DFT results

formula; space group; system; functional; vacuum work function [eV]
AgSn (101); I4/m, No. 87; 8.9 Å film; DFT (r2SCAN); 4.32
La2Ni (110); C2/m, No. 12; 10.5 Å film; DFT (r2SCAN); 2.70